Calculated properties

At the r2SCAN meta-GGA level, iron monosulfide (FeS) (No. 150) shows a mass per unit volume of 4.87 g/cm^3, an E_hull (compound itself excluded from the hull) of 59 meV atom⁻¹ and a cohesive energy per atom of 4.30 eV/atom. In the lab, FeS (phase not stated) shows a cohesive energy of 792 kJ/mol (heats of formation). In the lab, FeS (troilite, P-62c) shows a density of 4.83 g/cm³.

According to r2SCAN meta-GGA, CuFeF6 (R-3) has a maximum local moment m_max of 4.06 μ_B and a magnetic polarization J of 0.89 T.

At the HSE06+D3 level, Pb2ZrO6 (No. 162) shows a calculated VBM–CBM gap of 2.24 eV.

At the r2SCAN meta-GGA level, Cs2Sr3Ge2Si6 (No. 166) shows a mass per unit volume of 2.87 g/cm^3, an E_hull (compound itself excluded from the hull) of 77 meV atom⁻¹ and a cohesive energy per atom of 3.58 eV/atom.

At the r2SCAN meta-GGA level, NaFe4Al8 (No. 139) shows an E_f of -0.19 eV/atom.

At the GW (G0W0@HSE06) level, half-Heusler TiPtSn (start: HSE06) shows a calculated VBM–CBM gap of 1.16 eV.

At the PBEsol+DMFT at 600 K with a fixed double counting, paramagnetic level, La5Co19 (R-3m) (double counting: fixed, kelvin: 600) shows a gap in the paramagnetic DMFT spectral function of 0.0 eV, a m*/m_band (DMFT) of 2.2, a Sommerfeld coefficient γ per formula unit from DMFT of 317.0 mJ/(mol K²), a largest PM-state long-lived site magnetic moment along one axis calculated with DMFT of 0.9 μ_B and a largest instantaneous local magnetic moment along one axis from DMFT of 1.62 μ_B.

At the r2SCAN+D4 level, CNBr (No. 59) shows a volume per atom of 22.1 Å³/atom.